Computed values

compound & space group & method & result \\
\hline
triclinic C$_{14}$H$_{20}$O$_{6}$ & P$\bar{1}$, no. 2 & r2SCAN+rVV10 & m$_{e}$* 16.00 mₑ \\
monoclinic Mn$_{2}$Tl$_{2}$AsS$_{6}$ & C2/m, no. 12 & HSE06 & calculated band gap in one spin channel 1.88 eV \\